Computed values

ZrTi7C4 (Pm) was studied in r²SCAN, where its density of electronic states g(E) within roughly 0.4 eV on either side of the Fermi level equals 0.622 states/eV per atom.